First-principles data

InTa3 (P4/mmm)
functional: r2SCAN
remark: without LO-TO splitting
top optical phonon: 184 cm⁻¹

VNbHfN3 (Cm)
functional: r2SCAN
volume: 10.5 Å³ per atom

GaAgZr (C2/m)
functional: r2SCAN
density of states within about 0.2 eV of the Fermi level: 0.564 states/eV per atom
Drude plasma energy (mean over directions): 3.421 eV
resistivity times mean free path, ρλ (mean over directions): 17.72 10⁻¹⁶ Ω m²

AuPd2Pt (P4/mmm)
functional: HSEsol
bulk modulus: 217 GPa

Ca2NaPO (P4/mmm)
functional: r2SCAN
mean electron mass: 0.28 electron masses

ordered Be2Zn0.5Cd0.5Se3 (P1)
functional: MACE-MPA-0 (machine-learned potential)
bulk modulus: 67 GPa

ordered In0.25Ga0.75P0.75As0.25 (Amm2), -1% uniaxial strain along [001]
functional: PBEsol
energy relative to the unstrained cell: 0.546 meV/atom
uniaxial stress, positive in tension: -0.786 GPa

W3Mo2Ta (P4/mmm)
functional: r2SCAN
density: 15.87 g/cm³
mean distance to the nearest neighbour: 2.746 Å
lattice constant a: 3.181 Å
lattice constant c: 9.558 Å
mean distance from the Mo site to its 8 nearest neighbours: 2.741 Å

KAsF4 (C2), +1.5% biaxial strain in the (001) plane
functional: r2SCAN
energy relative to the unstrained cell: 0.702 meV/atom
mean in-plane stress, positive in tension: 0.430 GPa

AlGaNiPd (P4mm)
functional: PBEsol+DMFT
largest lasting moment of a d shell in the paramagnet: 0.046 μB
largest instantaneous moment of a d shell: 0.940 μB
mass enhancement of the quasiparticles: 1.092

Zn4TeSe3 (Cm)
functional: Stillinger-Weber (force field)
bulk modulus: 58 GPa

InCdTi10 (C2/m)
functional: HSE06
longitudinal speed of sound in a polycrystal: 5.906 km/s
transverse speed of sound in a polycrystal: 3.261 km/s
elastic Debye temperature: 415.1 K